At the r2SCAN level, Sr2Rh4Ga3Sn (No. 115) shows a density of states within about 0.4 eV of the Fermi energy of 0.440 states/eV per atom.

At the HSE06 level, the (10-10) surface of Mg3PtAl3Ge2 (P-62m) (17.5 Å film) (remark: doubtful) shows a WF of 3.98 eV.

At the HSE06 level, a S-for-Br substitution (S(Br)) in K2PtBr4 (potassium tetrabromoplatinate(II)) (No. 123) (1 in every 16 substituted) shows a unit-cell parameter a of 7.494 Å, a lattice parameter c of 4.387 Å, an average distance from the dopant site to its nearest neighbor of 2.209 Å and a relative change in volume per atom of -0.352 %.

According to HSE06, CsK3Sc2In2O8 (No. 12) has an average volume per atom of 14.9 Å³/atom.

At the AM05 level, In2Ga3P4Sb (No. 1) shows a theoretical energy of the lowest unoccupied state relative to the highest occupied state of 0.000 eV.

At the LDA level, BaSrCa2Zn2N4 (No. 38) shows a harmonic mean of the directional hole effective masses of 0.611 mₑ, an isotropic shear modulus μ (Hill approximation) of 30.71 GPa, a VRH Young's modulus of 81.91 GPa, a highest zone-center phonon frequency of the computed cell of 717.7 cm^-1, a Voigt-Reuss-Hill Poisson ratio ν_VRH of 0.334 and a longitudinal sound velocity v_l (polycrystalline) of 5.136 km s⁻¹.

At the r2SCAN level, a neutral N antisite on the S site (N(S)) in Sc2NS (No. 194) (32 atoms/cell) shows a density of states within about 0.4 eV of the Fermi energy of 0.339 states/eV per atom.

At the LDA (VWN) level, AsSeCl (C2/m) shows a theoretical smallest direct gap of 1.207 eV.

According to PBEsol, the (110) surface of ZrFeRhGa (F-43m) (8.6 Å film) has a specific surface energy of 2.07 J/m^2.

At the r2SCAN+SOC level, a neutral Ru vacancy in BaRuIrGe2 (I-4m2) (25-atom cell, from the pure elements) (remark: doubtful: it includes the strain energy of another functional's geometry) shows a formation energy of 0.85 eV.

At the PBEsol level, Li2CuAgO4 (No. 25) shows a formation energy of -0.83 eV per atom.

According to r2SCAN+D3(BJ), Hf3Pt2Se10 (No. 12) has a formation energy of -1.09 eV per atom.